First-principles data

With r2SCAN+rVV10, we obtain for Pu₃ThRb₄Se₈ (R-3m, #166) a main component Vzz of the EFG tensor at Th of 9.88 ×10²¹ V/m², a Th quadrupolar asymmetry parameter ηQ of 0.00, an absolute value of eQV_zz/h at the thorium nucleus of 743 MHz and a highest Th NQR frequency of 223 MHz. With r²SCAN, we obtain for Ga₃Ca₇N₂ (Cmmm, #65) an imaginary dielectric function ε2 (interband only) at 0.5 eV of 8.3, an imaginary dielectric function ε2 (interband only) at 0.75 eV of 7.3, an imaginary dielectric function ε2 (interband only) at 1 eV of 6.6, an imaginary dielectric function ε2 (interband only) at 1.25 eV of 5.3, an imaginary dielectric function ε2 (interband only) at 1.5 eV of 6.5 and an imaginary dielectric function ε2 (interband only) at 2 eV of 11. Calculations on Cs3Fe2S4 (Pnma) with r2SCAN+rVV10 yield a K0 of 26 GPa. Calculations on Sn₄In₂NiSc₂ (Cmmm, #65) with r²SCAN yield a mean Sc Bader volume of 13.1 Å^3, a mean Ni Bader volume of 15.2 Å^3, a mean In Bader volume of 22.6 Å^3 and a mean Sn Bader volume of 28.3 Å^3. With HSE, we obtain for Sr₃Li₂Si₂ (Pbcm, #57) a calculated Eg (direct) of 0.71 eV and a calculated Eg^SOC of 0.71 eV. Calculations on C₄H₁₂FNO₄Os (Aem2, #39) with r2SCAN+rVV10 yield a mean N Bader volume of 7.3 Å^3, a mean H Bader volume of 5.5 Å^3, a mean Os Bader volume of 10.9 Å^3, a mean C Bader volume of 9.1 Å^3, a mean O Bader volume of 17.1 Å^3 and a mean F Bader volume of 14.7 Å^3. Calculations on TiMg₁₄CaO₁₆ (Pmmm, #47) with r2SCAN+U yield an absolute value of eQV_zz/h at the titanium nucleus of 26.9 MHz and a highest Ti NQR frequency of 5.32 MHz. With r²SCAN, we obtain for AlGaFe₂Mn₂W₂ (P-4m2, #115) an imaginary dielectric function ε2 (interband only) at 3 eV of 23 and an imaginary dielectric function ε2 (interband only) at 5 eV of 9.8.